Simulation summary

compound & symmetry & method & remark & formation energy per atom [eV atom⁻¹] & measured \\
\hline
ordered In0.5Al0.5N & I-42d & PW91 & doubtful: it includes the strain energy of another functional's geometry & -0.67 & - \\
CuNi3I8 & C2/m & LDA & doubtful: it includes the strain energy of another functional's geometry & -0.42 & - \\
Hf3SnS5Se2Te & Cm & PBE & - & -1.09 & - \\
MgZnO2 & Pmmm & MACE-MPA-0 (machine-learned potential) & - & -2.13 & - \\
BaSrTiSnO6 & Pmmm & PBE & doubtful: it includes the strain energy of another functional's geometry & -2.67 & - \\
CuPt-ordered Ga2PAs & R3m & PBEsol & - & -0.35 & - \\
rock-salt titanium(III) nitride & Fm-3m & PBEsol & - & -1.93 & formation enthalpy = -336.4 kJ/mol (cubic, 298 K) \\
ordered Hf0.5Zr2.5N4 & R-3m & PET-OMat-S (machine-learned potential) & - & -1.63 & - \\